a single layer of SnS-type SnGeSSe with Ge and Se in the upper sublayer and Sn and S in the lower sublayer (concerted switching of the whole cell at fixed lattice vectors, s the path length through all atomic coordinates) was studied in r2SCAN+rVV10 (remark: not checked against measurements), where its E(s = 0.17 Å) − E(s = 0) equals 36.2 meV per 4-atom cell, its E(s = 0.41 Å) − E(s = 0) equals 169.4 meV per 4-atom cell, its E(s = 0.63 Å) − E(s = 0) equals 177.6 meV per 4-atom cell, its E(s = 0.81 Å) − E(s = 0) equals 151.2 meV per 4-atom cell, its E(s = 1.01 Å) − E(s = 0) equals 196.9 meV per 4-atom cell and its E(s = 1.21 Å) − E(s = 0) equals 253.7 meV per 4-atom cell.